compound  symmetry  case  theory  remark  result
O interstitial near the amorphous La₂O₃/amorphous SiO₂ interface  -  5.3 Å into the amorphous La2O3 from interface 1, bonded to 3 La + 1 O at charge +2, bonded to 4 La at charge -2, Fermi level at the VBM of amorphous La2O3, against O2 molecules  r2SCAN  one site in one model; not checked against measurements  formation energy for a defect charge of +2 -1.62 eV; formation energy for a defect charge of +1 -0.53 eV; formation energy for a defect charge of 0 -0.39 eV
AlH(acac) adsorbate on Pt(111)  -  acac: acetylacetonate  optB88-vdW//rev-vdW-DF2  the same calculation in rev-vdW-DF2 missed its lab check; a pose with a barely broken bond is lower; some starts fell apart, so it may be short-lived  formation energy relative to Al(s), CH₄(g), H₂O(g) and H₂(g) 1.24 eV
hydrogen atom adsorbed on Al/Ir-terminated IrAl (110) at a CH₃ precoverage of 7.8 per nm²  -  1.02 nm² cell  rev-vdW-DF2  this method missed its lab check on clean surfaces  H₂(g)-referenced formation energy -0.38 eV; weakening of adsorption relative to the clean surface (positive if weaker) 0.24 eV
O vacancy holding one H in amorphous Sn-Zn oxide (Sn:Zn = 1:1)  -  mean over sites, Fermi level at the conduction band minimum, against ½O2 and ½H2  r2SCAN  a learned potential made the glass; not checked against measurements; some of its traps are shallow in r2SCAN, and may ionise in a larger cell  energy of formation for charge state -1 4.39 eV
near-interface H interstitial in Si₄O₅N₂/Si(001)  -  1.3 Å into the Si from interface 1, bonded to 1 N at charge +1, bonded to 1 Si at charge -1, Fermi level at the VBM of Si, against H2 molecules  r2SCAN  one site in one model; its depth differs with its charge; not checked against measurements  formation energy for a defect charge of +1 0.06 eV
SiHI₂ on Ni/Si-terminated NiSi(111) with 1.9 Me-amd nm⁻² preadsorbed  -  1.54 nm² cell, Me-amd: N,N'-dimethylacetamidinate  r²SCAN+rVV10//rev-vdW-DF2  the same calculation in rev-vdW-DF2 missed its lab check on clean surfaces; the layer rearranges into a higher form than its reference, and a lower one may exist; the search may have missed a lower arrangement of the layer  formation energy relative to HI(g), SiH₄(g) and H₂(g) -2.74 eV
substitutional indium (In_Hf) near the interface in an amorphous HfO₂-on-In₂O₃ stack, both layers amorphous  -  2.2 Å into the amorphous HfO2 from interface 1, at a site bonded to 6 O, Fermi level at the VBM of amorphous In2O3, against tetragonal In and hcp Hf  r2SCAN  one site in one model; not checked against measurements  formation energy for a defect charge of +1 6.41 eV; formation energy for a defect charge of 0 7.19 eV; formation energy for a defect charge of -1 7.58 eV
CH₂CH₂OH on F-precovered Rh(111) (9.9 F/nm²)  -  1.01 nm² cell  r²SCAN+rVV10//rev-vdW-DF2  the same calculation in rev-vdW-DF2 missed its lab check on clean surfaces; the slab's lower magnetic state isn't used  formation energy relative to CH₄(g), H₂O(g) and H₂(g) 0.86 eV; weakening of adsorption relative to the clean surface (positive if weaker) -0.52 eV
Si vacancy near the interface of SiO2 on Si(001) under 1.5% biaxial tension  -  2.1 Å into the Si from interface 1, at a site bonded to 4 Si, Fermi level at the VBM of Si, against Si  HSE06  one site in one model; the defect moves or rebonds away from this site; includes a wider rearrangement of the stack; its rebonding leaves an atom further out short of a bond; not checked against measurements  formation energy for a defect charge of -1 2.74 eV
interstitial Cu near the interface of amorphous SiO2 on amorphous InGaZnO4  -  0.2 Å into the amorphous InGaZnO4 from interface 2, bonded to 4 O at charge +3, bonded to 2 O at charge +1, Fermi level at the VBM of amorphous InGaZnO4, against fcc Cu  HISS  one site in one model; a hybrid's energy for a metal is a doubtful reference; not checked against measurements  formation energy for a defect charge of +1 -2.65 eV
interstitial C near the interface between nitrided SiO₂ and the polar faces of 4H-SiC  -  5.4 Å into the 4H-SiC from interface 2, the C face, (000-1), of 4H-SiC against nitrided SiO2, bonded to 1 C + 2 Si at charge +2, bonded to 4 Si at charge -2, Fermi level at the VBM of 4H-SiC, against graphite  r2SCAN  one site in one model; not checked against measurements  formation energy for a defect charge of +2 4.72 eV; formation energy for a defect charge of +1 5.14 eV; formation energy for a defect charge of 0 6.25 eV; formation energy for a defect charge of -1 8.64 eV
Al(CH3CH(CH2)CH3)2Cp adsorbed on Al/Cu-terminated θ-CuAl2(101)  -  -  RPBE//rev-vdW-DF2  the same calculation in rev-vdW-DF2 missed its lab check  energy of formation from gaseous Al(CH₃CH(CH₂)CH₃)2Cp 0.26 eV; E_form (ref. Al(s), CH₄(g), H₂(g)) 13.11 eV
O vacancy near the interface of HfO₂/SiO₂ on the Si(110) substrate  -  1.2 Å into the amorphous SiO2 from interface 1, the upper (110) face of Si against SiO2, at a site bonded to 2 Si, Fermi level at the VBM of Si, against O2 molecules  HSE06  one site in one model; a charge may be bound only by the small cell; not checked against measurements  formation energy for a defect charge of -2 8.45 eV
CH₂OH adsorbed on Ru(0001) precovered with 1.3 dmpd per nm²  -  1.59 nm² cell, dmpd: 2,4-dimethylpentadienyl  rev-vdW-DF2  this method missed its lab check on clean surfaces  formation energy relative to CH₄(g), H₂O(g) and H₂(g) 0.89 eV
CH₂OH/ZrSi₂(021) (c < a < b setting, Si-terminated)  -  -  RPBE//rev-vdW-DF2  the same calculation in rev-vdW-DF2 missed its lab check  formation energy relative to CH₄(g), H₂O(g) and H₂(g) 1.07 eV
CH₃C(CH₃)N(ads) on Ni₂Al₃(101̄1) with Al termination  -  -  RPBE//rev-vdW-DF2  the same calculation in rev-vdW-DF2 missed its lab check  formation energy relative to CH₄(g), NH₃(g) and H₂(g) 2.49 eV
SiHCl2 adsorbed on Si-terminated MnP-type RhSi(011) (axes b < a < c) precovered with 4.4 CH2CHCH2 per nm²  -  1.58 nm² cell  RPBE//rev-vdW-DF2  the same calculation in rev-vdW-DF2 missed its lab check on clean surfaces; the layer rearranges into a higher form than its reference, and a lower one may exist  formation energy relative to HCl(g), SiH₄(g) and H₂(g) -0.32 eV
Cl on O's site in amorphous InGaZnO4  -  at an O site originally bonded to Ga at 1.83 Å, Zn at 1.93 Å, Zn at 1.96 Å, Fermi level at the conduction band minimum, against ½Cl2 and ½O2  HSE06 (relaxed in HSE06)  a learned potential made the glass; not checked against measurements; one site in one model; includes a lasting rearrangement of the glass  energy of formation for charge state +1 0.23 eV
RuF on Al/Ru-terminated RuAl(110)  -  -  rev-vdW-DF2  this method missed its lab check  E_form (ref. Ru(s), HF(g), H₂(g)) 0.43 eV
SiHCl₂ adsorbed on the CO-precovered Si-terminated Mo₃Si(110) surface (3.0 CO/nm²)  -  1.35 nm² cell  rev-vdW-DF2  this method missed its lab check on clean surfaces  formation energy relative to HCl(g), SiH₄(g) and H₂(g) -2.81 eV; weakening of adsorption relative to the clean surface (positive if weaker) 0.04 eV
oxygen vacancy (V_O) in amorphous indium tin zinc oxide with In:Sn:Zn = 1:1:1  -  mean over sites, Fermi level at the conduction band minimum, against ½O2  DD-PBE0  a learned potential made the glass; not checked against measurements  energy of formation for charge state +2 3.11 eV
H interstitial near the SiO₂/GaN(11̄00) interface  -  1.3 Å into the GaN from interface 2, bonded to 1 N at charge +1, bonded to 3 Ga at charge -1, Fermi level at the VBM of GaN, against H2 molecules  HSE06  one site in one model; its depth differs with its charge; not checked against measurements  formation energy for a defect charge of -1 4.96 eV
SiN(CH₃)₂–ScSi(010) adsorption system (scandium/silicon surface termination, Miller indices in the c < a < b setting)  -  -  rev-vdW-DF2  this method missed its lab check  formation energy (gas-phase reference states: CH₄, NH₃, SiH₄, H₂) 0.53 eV
titanium carbide  Fm3̄m  neutral Ti vacancy defect  optB86b-vdW on r²SCAN geometries  not checked against measurements; the vacancy reconstructs  formation energy relative to bulk Ti 6.28 eV
WCl adsorbed on Si-terminated tetragonal WSi2(112) precovered with 12.1 Si per nm²  -  1.24 nm² cell  optB88-vdW//rev-vdW-DF2  the same calculation in rev-vdW-DF2 missed its lab check on clean surfaces  E_form (ref. W(s), HCl(g), H₂(g)) -0.82 eV; weakening of adsorption relative to the clean surface (positive if weaker) 0.29 eV
CH₂CHC on the (001) face of Al/Cu-terminated η2-CuAl in the b < c < a setting  -  -  RPBE//rev-vdW-DF2  the same calculation in rev-vdW-DF2 missed its lab check  reaction energy of formation from gaseous CH₄ and gaseous H₂ 4.63 eV
Hf(HCl)(NH)Cl3 adsorbed on Hf/N-terminated HfN(100)  -  -  optB88-vdW//rev-vdW-DF2  the same calculation in rev-vdW-DF2 missed its lab check; some starts fell apart, so it may be short-lived  formation energy relative to Hf(s), HCl(g), NH₃(g) and H₂(g) -10.00 eV
O interstitial near the Al₂O₃/GaN(0001) interface  -  0.2 Å into the amorphous Al2O3 from interface 2, the N face, (000-1), of GaN against Al2O3, bonded to 3 Al at charge 0, bonded to 4 Al at charge -2, Fermi level at the VBM of GaN, against O2 molecules  r2SCAN  one site in one model; its depth differs with its charge; not checked against measurements  formation energy for a defect charge of -2 2.52 eV
In on Al's site near the interface of Al2O3 on As-terminated In0.5Ga0.5As(001)  -  5.1 Å into the amorphous Al2O3 from interface 1, the upper As-terminated (001) face of In0.5Ga0.5As against Al2O3, at a site bonded to 5 O, Fermi level at the VBM of In0.5Ga0.5As, against tetragonal In and fcc Al  HISS  one site in one model; not converged with the cell's size; a hybrid's energy for a metal is a doubtful reference; not checked against measurements  formation energy for a defect charge of 0 4.31 eV
N_O centre near the interface of Al₂SiO₅-capped GaN(0001)  -  0.8 Å into the amorphous Al2SiO5 from interface 1, the Ga face, (0001), of GaN against Al2SiO5, at a site bonded to 2 Al + 1 Ga, Fermi level at the VBM of GaN, against N2 molecules and O2 molecules  r2SCAN  one site in one model; not converged with the cell's size; not checked against measurements  formation energy for a defect charge of +2 3.67 eV; formation energy for a defect charge of +1 4.77 eV
adsorbed CH₃CH₂CH₂CH₂ on Si–Ti-terminated C54-TiSi₂(131) (lattice constants ordered a < b < c)  -  -  r²SCAN+rVV10//rev-vdW-DF2  the same calculation in rev-vdW-DF2 missed its lab check  reaction energy of formation from gaseous CH₄ and gaseous H₂ 1.84 eV
Zr(CH₃) on Al-terminated ZrAl₃(110) with the ZrAl₃-type (D0₂₃) structure  -  -  optB88-vdW//rev-vdW-DF2  the same calculation in rev-vdW-DF2 missed its lab check  E_form (ref. Zr(s), CH₄(g), H₂(g)) 0.43 eV